{"compound": "β-Si3N4(0001) with 6.0 NH2 and 6.0 NH per nm²", "system": "N atom (in C7H14HfN3; bonded to H, N and Hf; accepting an H bond from N) of the adsorbed product of the step N-Hf(C5H5)(NMe2)2* + N2H4 → N-Hf(C5H5)(NMe2)(NHNH2)* + HNMe2 (earlier: HfCp(NMe2)3 binds at N-H and loses NMe2 as HNMe2), coverage 0.67 per nm²", "method": "HSE06 ΔSCF on r2SCAN+rVV10 geometries", "remark": "its lab check passed, but had no case like this; the product may have lower forms", "N 1s BE (vs. E_vac of the adsorbate-free surface, one-point calibration to experiment) [eV]": 402.84, "XPS chemical shift of N 1s from the substrate component [eV]": 2.40}
{"compound": "α-cristobalite SiO2(101) with 4.9 single silanols per nm²", "system": "N atom (in C16H41N4Nb; bonded to H, 2 C and Nb; donating an H bond to O; N-C 1.49 Å, N-Nb 2.38 Å) of reacted Nb(NtBu)(NEt2)3 (turned into C16H41N4Nb (with H2 from the slab, on O)), coverage 0.61 per nm²", "method": "r2SCAN ΔSCF on r2SCAN+rVV10 geometries", "remark": "its lab check passed, but had no case like this; other products may be lower", "N 1s BE (vs. E_vac of the adsorbate-free surface, one-point calibration to experiment) [eV]": 405.53}